First-principles data

chalcopyrite magnesium silicon arsenide (space group I-42d) | G0W0 from r2SCAN | calculated smallest vertical QP gap minus fundamental QP gap (G₀W₀ without e–h interaction) 0.00 eV
barium tetragermanate-type BaSi4O9 (space group P321) | G0W0 from r2SCAN | calculated smallest vertical QP gap minus fundamental QP gap (G₀W₀ without e–h interaction) 0.00 eV
Al2 Ge1 Mg1 N4 (space group I-42m) | G0W0 from r2SCAN | calculated smallest vertical QP gap minus fundamental QP gap (G₀W₀ without e–h interaction) 0.00 eV
Ca3 O7 Sn2 (space group Cmc21) | G0W0 from r2SCAN | calculated smallest vertical QP gap minus fundamental QP gap (G₀W₀ without e–h interaction) 0.06 eV
fluorite CdF2 (space group Fm-3m) | G0W0 from r2SCAN | calculated smallest vertical QP gap minus fundamental QP gap (G₀W₀ without e–h interaction) 0.69 eV
F1 O3 Se1 Tm1 (space group P21/c) | G0W0 from r2SCAN (remark: 4f levels left out) | calculated smallest vertical QP gap minus fundamental QP gap (G₀W₀ without e–h interaction) 0.16 eV
Mg2 S3 Zn1 (space group Cmc21) | G0W0 from r2SCAN | calculated smallest vertical QP gap minus fundamental QP gap (G₀W₀ without e–h interaction) 0.00 eV
InNbO4 (indium orthoniobate) (space group P2/c) | G0W0 from r2SCAN | calculated smallest vertical QP gap minus fundamental QP gap (G₀W₀ without e–h interaction) 0.15 eV
Ge1 In2 Mg1 N4 (space group Pmn21) | G0W0 from r2SCAN | calculated smallest vertical QP gap minus fundamental QP gap (G₀W₀ without e–h interaction) 0.00 eV
ordered Mg0.2Zn0.8Se (space group P3m1) | G0W0 from r2SCAN | calculated smallest vertical QP gap minus fundamental QP gap (G₀W₀ without e–h interaction) 0.00 eV
Li2ZrN2 (lithium zirconium nitride) (space group P-3m1) | G0W0 from r2SCAN | calculated smallest vertical QP gap minus fundamental QP gap (G₀W₀ without e–h interaction) 0.74 eV
cristobalite-type boron arsenate | G0W0 from r2SCAN | calculated smallest vertical QP gap minus fundamental QP gap (G₀W₀ without e–h interaction) 0.45 eV